Simulation summary

According to r2SCAN+rVV10//rev-vdW-DF2, Al(C2H5)Cl* → AlCl* + C2H5* on Al-terminated NiAl(100) (remark: this method puts whole depositions too far uphill) has a reaction energy with each species adsorbed separately of -0.55 eV. According to PBE0-D3(BJ) on r2SCAN+rVV10 geometries, the reaction Si-O + HCl → Si-Cl + H-O of one molecule with one Si-O bond in Zn2SiO4 (amorphous) (site-averaged over 3 representative bonds) (remark: the same calculation in r2SCAN+rVV10 missed its lab check on reaction energies; a learned potential made the glass; the search is unsure in glasses with a metal; many such bonds gave no path; at some sites the attacked bond doesn't fully break; at some sites it includes a lasting rearrangement of the glass) has a net reaction energy E_rxn (reference: molecule in vacuum and empty glass matrix, negative values favorable) of 1.56 eV. According to rev-vdW-DF2, the reaction H2* → 2 H* on Si-terminated IrSi(011) (axes b < a < c) precovered with 8.9 Cl per nm² (1.57 nm² surface supercell) (remark: not checked against measurements) has a reaction energy with each species adsorbed separately of -1.02 eV. At the rev-vdW-DF2 level, the reaction O2* → 2 O* on Ir(111) precovered with 1.9 hfac per nm² (1.61 nm² cell, hfac: hexafluoroacetylacetonate) (remark: not checked against measurements) shows a reaction energy with each species adsorbed separately of -2.31 eV. At the HSE06-D3(BJ)//r2SCAN+rVV10 level, the etch step (*N)2(*NH)SiF + HF(g) + HF(g) → (*N)2SiF2 + *NH2 + HF(g) (HF breaking the Si-N back bond (to *NH), with a second HF as the proton's relay) on Si3N4 (amorphous, surface NH2: 4.3 nm⁻², surface NH: 4.3 nm⁻²) (attack on the 1.70 Å bond of the Si with pre-reaction bonds to F (1.61 Å) and N (1.70, 1.78, 1.82 Å), in a cell of 1.16 nm²) (remark: not checked against measurements; one patch of a glass that a learned potential made; one site of one small amorphous model; other bonds change too; the surface is metastable, as it has a lower form) shows a net energy change from separated reactants to separated products at the best site located of 1.23 eV. According to r2SCAN+rVV10//rev-vdW-DF2, the surface step CH2NCCH* → CHCN* + CH2* on aluminum/copper-terminated θ-CuAl2(101) (remark: not checked against measurements) has a reaction energy with each species adsorbed separately of -0.60 eV. At the rev-vdW-DF2//r2SCAN+rVV10 level, the etch step (*O)3Si(OH) + HF(g) + NH3(g) → (*O)3SiF + H2O(g) + NH3(g) (HF replacing OH, with NH3 as the proton's relay) on hydroxylated α-quartz SiO2(10-10) with 7.6 vicinal silanols nm⁻² (1.31 nm² supercell) (remark: not checked against measurements) shows a ΔE (separated reactants → separated products) of 0.08 eV, an energy of reaction from infinitely separated reactants to surface-bound products prior to desorption of -1.14 eV and a total desorption energy of the two gaseous products of 1.22 eV. According to RPBE//r2SCAN+rVV10, the etch step (*Si)2(*SiF)SiF → the surface without it + SiF2(g) (SiF2 leaving, with its neighbour's F; doped with As; As in place of a subsurface Si, two bonds from the site) on (2×1)-reconstructed Si(100) surface with each dimer atom capped by a single F (1.18 nm² supercell) (remark: not checked against measurements; a state is metallic, and so sensitive to the k-mesh; for the first to leave a perfect terrace; for very heavy doping, and the dopant's effect is uncertain by about 0.1 eV) has a ΔE_rxn to the adsorbed (pre-desorption) products of 3.25 eV. According to RPBE//rev-vdW-DF2, the reaction CoCp(CO)* → Co(CO)* + (Cp)* on Co/Si-terminated CoSi2(110) (remark: this method puts whole depositions too far uphill) has a reaction energy with each species adsorbed separately of -0.52 eV. At the optB88-vdW//rev-vdW-DF2 level, the reaction Hf(cyclo[CCHCHCHCH])Cl* → HfCl* + cyclo[CCHCHCHCH]* on Hf/N-terminated HfN(100) (remark: this method puts whole depositions too far uphill) shows a reaction energy with each species adsorbed separately of 1.75 eV. At the RPBE//rev-vdW-DF2 level, the MoSi2(110) surface step SiF2N(CH3)2(a) → SiFN(CH3)2(a) + F(a) (tetragonal phase, Mo/Si-terminated) (remark: not checked against measurements) shows a reaction energy with each species adsorbed separately of 0.62 eV. According to r2SCAN+rVV10//rev-vdW-DF2, *Al(CH3CH(CH2)CH3)3F → *Al(CH3CH(CH2)CH3)2F + *CH3CH(CH2)CH3 on RuAl(110) (Al/Ru termination) (remark: this method puts whole depositions too far uphill; the slab's lower magnetic state isn't used) has a reaction energy with each species adsorbed separately of -1.34 eV. According to rev-vdW-DF2, the dissociation of adsorbed CHC into adsorbed C2 and H on F-precovered Ru(0001) (11.8 F atoms per nm²) (1.02 nm² surface supercell) (remark: not checked against measurements; the layer rearranges into a higher form than its reference, and a lower one may exist) has a reaction energy with each species adsorbed separately of 1.27 eV. At the rev-vdW-DF2 on r2SCAN+rVV10 geometries level, the reaction Si-N + HCl → Si-Cl + H-N of one molecule with one Si-N bond in amorphous hydrogenated silicon carbonitride (a-SiCN:H) containing 21 at.% hydrogen (Si46N32C26H28 model) (site-averaged over 3 representative bonds) (remark: the same calculation in r2SCAN+rVV10 missed its lab check on reaction energies; the glass is a bond-switching model; this glass's gap and easiest reactions may be those of defects; many such bonds gave no path; at some sites the attacked bond doesn't fully break) shows a net reaction energy E_rxn (reference: molecule in vacuum and empty glass matrix, negative values favorable) of 0.85 eV. According to r2SCAN+rVV10//rev-vdW-DF2, the reaction Cu(cyclo[CCHCHCHCH])(P(CH3)3)* → Cu(P(CH3)3)* + cyclo[CCHCHCHCH]* on Al/Cu-terminated η2-CuAl(001) (axes b < c < a) (remark: this method puts whole depositions too far uphill) has a reaction energy with each species adsorbed separately of -0.11 eV. According to RPBE//rev-vdW-DF2, *ScI2 + *H → *ScI + *HI on ScSi(010) (Sc/Si-terminated, cell axes c < a < b) (remark: this method puts whole depositions too far uphill) has a reaction energy with each species adsorbed separately of 3.05 eV. At the RPBE//rev-vdW-DF2 level, the HfSi(210) surface reaction SiBrI2* → SiI2* + Br* (Si-terminated slab, cell edges b < c < a) (remark: not checked against measurements) shows a reaction energy with each species adsorbed separately of -0.47 eV. According to rev-vdW-DF2//r2SCAN+rVV10, the etch step *OH + *OH → *O + H2O(g) (H2O forming from OH and a neighbouring OH; once the site has reacted with 2 HF) on clean α-Al2O3(1-102) surface (1.22 nm² supercell) (remark: not checked against measurements; other bonds change too; the initial surface may have a lower form) has a reaction energy (to the separated products, at the best site found) of 2.18 eV. At the r2SCAN+rVV10 level, the reaction MoO2Cl2 → MoO2Cl* + Cl* (dissociative adsorption) on bare Ge(100)-p(2×2), buckled-dimer reconstruction (surface cell area 1.28 nm²) (remark: not checked against measurements; its electronic state is in doubt) shows a reaction energy from separated reactants to product of -1.90 eV. At the rev-vdW-DF2//r2SCAN+rVV10 level, the ligand transfer F* + Al(CH3)3 → CH3* + AlF(CH3)2, which hands CH3 to a top Hf atom (originally bonded to 5 F and 3 O; already with 1 CH3 in place of as many F) on F-covered monoclinic HfO2(-111), 18.3 F atoms/nm² (surface unit cell of 1.31 nm²) (remark: not checked against measurements; a surface atom is also pulled from its site; the product has a lower form; the starting surface has a lower form; the surface is metastable, as it has a lower form) shows a ΔE_rxn (separated reactants → separated products) of 0.70 eV and a desorption energy of the gaseous reaction product of 2.15 eV. According to rev-vdW-DF2, the decomposition of SiH2Cl2* to SiHCl2* + H* over silicon-terminated NbSi2(10-12) with preadsorbed iodine (5.2 atoms/nm²) (1.53 nm² surface supercell) (remark: not checked against measurements; the surface itself rearranges) has a reaction energy with each species adsorbed separately of -0.30 eV. At the r2SCAN+rVV10 level, the reaction BH2* + H* → BH* + H2(g) (elimination from an adsorbed fragment; the group's H leaves with the other site's H) at two bonded surface atoms (Ge-BH2 and Ge-H) on otherwise hydrogen-covered (110) surface of silicon (1.25 nm² surface cell) (remark: not checked against measurements) shows an energy of reaction including desorption of the gaseous product of 1.57 eV. At the r2SCAN+rVV10 level, the reaction CH3* + H* → CH4(g) (recombinative desorption) at two top atoms that face each other across a trough (Ga-CH3 and P-H) on otherwise clean GaP(110) surface (1.25 nm² surface cell) (remark: not checked against measurements) shows an energy of reaction including desorption of the gaseous product of -0.26 eV, a ΔE_rxn to the adsorbed products, prior to product desorption of -0.46 eV and a ΔE for desorption of the volatile product of 0.20 eV. According to optB88-vdW//rev-vdW-DF2, the SiClF3* → SiClF2* + F* step on ZrSi2(021) with Si termination and axes c < a < b (remark: not checked against measurements) has a reaction energy with each species adsorbed separately of -0.84 eV.